Pt adatom on free-standing O-doped 1H-TaS₂ monolayer (one upper-face S replaced by O), binding site reached from above the sheet
functional: rev-vdW-DF2
Bader charge of Pt: -0.28 e
Hirshfeld moment of Pt: 0.00 μB
net spin moment: 0 μB
shortest Pt-S distance: 2.22 Å
shortest Pt-Ta distance: 2.52 Å

Ta-site Pt in amorphous Ta₂N, averaged over sites
functional: DFT (r2SCAN)
remark: a learned potential made the glass
Bader charge of Pt: -0.95 e
Bader volume of Pt: 20.4 Å³
magnetic moment of Pt: 0.0 μB
distance from Pt to its nearest atom: 2.26 Å

single Pt atom on free-standing ML 1H-MoTe₂ with one empty Te column, at its adsorption site
functional: r2SCAN+rVV10
Bader charge of Pt: -0.54 e
Hirshfeld moment of Pt: 0.00 μB
net spin moment: 0 μB
shortest Pt-Mo distance: 2.64 Å

one Pt atom on free-standing pristine monolayer 1T-PtS2, where it lands
functional: r2SCAN+rVV10
Bader charge of Pt: 0.08 e
Hirshfeld moment of Pt: 0.00 μB
net spin moment: 0 μB
shortest Pt-S distance: 2.15 Å
shortest Pt-Pt distance: 2.55 Å

ZrN [Fm-3m], Pt on Zr's site
functional: DFT (r2SCAN)
Bader charge of Pt: -0.14 e
magnetic moment of Pt: 0.0 μB
relaxation volume: 5.0 Å³
shortest Pt-N distance: 2.07 Å
shortest Pt-Zr distance: 2.59 Å

TiSi₂ (titanium disilicide) [Fddd, orthorhombic], vacancy-assisted Pt migration, on the Si sublattice, in a pair with one Si vacancy, cell setting with a < b < c
functional: DFT (r2SCAN)
Bader charge of Pt (in the lowest state): -1.55 e
magnetic moment of Pt (in the lowest state): 0.0 μB
relaxation volume (in the lowest state): 2.4 Å³
shortest Pt-Si distance (in the lowest state): 2.50 Å
shortest Pt-Ti distance (in the lowest state): 2.56 Å

one platinum atom on a suspended hexagonal BN single layer with one nitrogen monovacancy, adsorption site on approach from below
functional: r2SCAN+rVV10
Bader charge of Pt: -1.25 e
Hirshfeld moment of Pt: 0.64 μB
net spin moment: 1 μB
shortest Pt-B distance: 2.00 Å

Pt(111)/amorphous HfO₂/Pt(111) stack, Pt atom (bonded to 9 Pt at 2.67 to 2.92 Å and 1 Hf at 3.44 Å; in the electrode's outer plane) in a stack
functional: DFT (r2SCAN)
remark: one small model of the interface; the stack has a lower, rebuilt form
Bader charge of Pt (ground state): -0.13 e

AlN₂Ti [I4₁/amd, tetragonal], point defect Pt_N, alloy with an ordered atomic arrangement
functional: DFT (r2SCAN)
Bader charge of Pt: -1.69 e
magnetic moment of Pt: 0.0 μB
relaxation volume: 18.3 Å³
shortest Pt-Al distance: 2.25 Å
shortest Pt-Ti distance: 2.31 Å
shortest Pt-N distance: 2.71 Å

Pt single atom + 2 V_S (adjacent, both top layer) in free-standing 1H-MoS₂ monolayer, adsorption site on approach from below
functional: r2SCAN+rVV10
Bader charge of Pt: 0.10 e
Hirshfeld moment of Pt: 0.00 μB
net spin moment: 0 μB
shortest Pt-S distance: 2.24 Å
shortest Pt-Mo distance: 2.65 Å

one Pt atom on a free-standing octahedral (1T) PtSe₂ monolayer missing one Se atom from its upper face, adsorption site on approach from below
functional: r2SCAN+rVV10
Bader charge of Pt: -0.04 e
Hirshfeld moment of Pt: 0.00 μB
net spin moment: 0 μB
shortest Pt-Se distance: 2.28 Å
shortest Pt-Pt distance: 2.64 Å

TiAl3 [I4/mmm], Pt on Ti's site
functional: DFT (r2SCAN)
Bader charge of Pt: -2.85 e
magnetic moment of Pt: 0.0 μB
relaxation volume: -3.0 Å³
shortest Pt-Al distance: 2.67 Å